First-principles data

At the SevenNet-0 (machine-learned potential) level, Fe7Pd (space group #139) shows a shear modulus (Hill average) of 35.11 GPa, a Young's modulus (Hill average) of 98.26 GPa, an elastic constant C11 of 227.2 GPa, an elastic constant C12 of 116.5 GPa, an elastic constant C13 of 150.2 GPa and an elastic constant C33 of 177.2 GPa.
According to r2SCAN+D3(BJ), SbTeSe4 (space group C2/c) (+1.5% biaxial strain in the (001) plane) has a calculated band gap of 0.00 eV.
According to LDA, Ag2ZnSnS2Te2 (space group #40) has a density of states within about 0.4 eV of the Fermi level of 0.361 states/eV per atom.
At the M06-SX level, SrFeAlSe4 (space group #125) shows a net moment of 0.71 μB per atom.
At the PBEsol level, La2AlSi (space group Amm2) (-4.5% biaxial strain in the (010) plane) shows a volume of 24.9 Å³ per atom.
At the PBEsol level, Sc2Ge2O7 (space group #227) shows an energy of formation of -2.65 eV per atom.
According to PBEsol, NaBiTi2O6 (space group #15) has a bulk modulus of 54 GPa.
At the r²SCAN level, wolframite InTaO4 (+2% equibiaxial strain in (010), other strain components zero) (remark: doubtful) shows a hole mass (harmonic mean over directions) of 2.090 m_e.